First-principles data

Calculations on YInSn2 [P4/mmm] with DFT (r2SCAN) yield a G-modulus of 22.3 GPa, an elastic modulus of 59.8 GPa, a lateral contraction ratio ν of 0.34, a mass density of 7.19 g/cm³, a K of 62.7 GPa and an elastic anisotropy index Aᵁ of 0.59.

With DFT (r2SCAN), we obtain for CaNi4B [P6/mmm] a G-modulus of 66.5 GPa, an elastic modulus of 174 GPa, a lateral contraction ratio ν of 0.31, a mass density of 6.48 g/cm³, a K of 150 GPa and an elastic anisotropy index Aᵁ of 0.12.

Calculations on Ga₂Ru₄CrSc [P4/mmm] with DFT (r2SCAN) yield a G-modulus of 93.0 GPa, an elastic modulus of 245 GPa, a lateral contraction ratio ν of 0.32, a mass density of 9.55 g/cm³, a K of 221 GPa and an elastic anisotropy index Aᵁ of 0.05.

Calculations on C8H12N2NiO4S [Pmc21] with r2SCAN+rVV10 yield a G-modulus of 14.0 GPa, an elastic modulus of 37.8 GPa, a lateral contraction ratio ν of 0.35, a mass density of 1.99 g/cm³, a K of 38.4 GPa and an elastic anisotropy index Aᵁ of 5.3.

With DFT (r2SCAN), we obtain for AuBa₄ [Pm3̄m] a G-modulus of 7.8 GPa, an elastic modulus of 20.0 GPa, a lateral contraction ratio ν of 0.27, a mass density of 4.37 g/cm³, a K of 14.7 GPa and an elastic anisotropy index Aᵁ of 0.00.

With DFT (r2SCAN), we obtain for Sn₃Ga₃La₂ [Pmmm] a G-modulus of 29.6 GPa, an elastic modulus of 76.1 GPa, a lateral contraction ratio ν of 0.29, a mass density of 7.03 g/cm³, a K of 59.0 GPa and an elastic anisotropy index Aᵁ of 0.50.

Calculations on Nb6RhPd [Pm-3] with DFT (r2SCAN) yield a G-modulus of 84.1 GPa, an elastic modulus of 222 GPa, a lateral contraction ratio ν of 0.32, a mass density of 9.27 g/cm³, a K of 204 GPa and an elastic anisotropy index Aᵁ of 0.58.

Calculations on NiAs-type NbS with DFT (r2SCAN) yield a G-modulus of 103 GPa, an elastic modulus of 261 GPa, a lateral contraction ratio ν of 0.27, a mass density of 6.65 g/cm³, a K of 185 GPa and an elastic anisotropy index Aᵁ of 1.2.